* KPrSiS4 (P21): r2SCAN+rVV10 (remark: 4f levels left out) ΔE_hull 0.0 meV/atom, mass per unit volume 3.17 g/cm³ [experiment: KPrSiS4 (monoclinic): density 3.161 g/cm³ (single crystal, X-ray density)]